Simulation summary

The (001) surface of Hf2ZnC in Cmcm (6.7 Å film) was studied in PBEsol, where its calculated bandgap energy equals 0.00 eV.
A slab model of the (100) surface of NiPtFe (around 8 Å in thickness, indices relative to the ordered structure's axes, outermost Fe exchanged for Co) was studied in PBEsol, where its calculated bandgap energy equals 0.00 eV.
Within PBEsol, the (101) surface of RhAuIn4 in P4/mmm (11.1 Å film) is found to have a calculated bandgap energy of 0.00 eV.
The (110) surface of ZrCo2Al in Fm-3m (4.2 Å film) was studied in HSE06, where its calculated bandgap energy equals 0.00 eV.
A (100)-oriented surface of Pd2Mo in Cmcm, No. 63 (thickness t = 16.4 Å) was studied in LDA, where its calculated bandgap energy equals 0.00 eV.
Within r2SCAN, a (100)-oriented surface of AgSbS2 in P2/c, No. 13 (thickness t = 9.8 Å) is found to have a calculated bandgap energy of 1.27 eV. In the lab, bulk AgSbS2 (phase not stated) shows a band gap of 1.72 eV.
Within HSE06, SnZnPSb in Cc, No. 9 is found to have a calculated bandgap energy of 0.91 eV.
Within HSE06, Pb3SnRu2 in Fmm2, No. 42 is found to have a calculated bandgap energy of 0.00 eV.